Simulation summary

Calculations on a surface Hf atom (bonded to 6 O, and to O of the adsorbate; 1.6 Å below the adsorbate-free surface's top heavy atom) beside intact adsorbed acetic acid on amine-functionalized monoclinic HfO2(001) bearing 3.8 bridging NH2 and 3.8 bridging OH groups per square nanometer (areal coverage of 0.95 per square nanometer) with PBEsol ΔSCF on r2SCAN+rVV10 geometries (remark: its lab check passed, but had no case like this; the surface is metastable, as it has a lower form; its calibration, in a metal, may not carry over; at best metastable, as a reacted form is lower; a bond of the surface opens; less sure for a transition metal in a compound) yield a binding energy E_b of the hafnium 4f7/2 level with respect to the vacuum level of the surface without adsorbates (calibrated to one measured line) of 20.57 eV.
With r2SCAN-D4//PBE0-D3(BJ), we obtain for the gas-phase reaction [InH3]2 → 2 InH3 (remark: not checked against measurements) a dissociation enthalpy (T = 298 K) of 104.8 kJ/mol.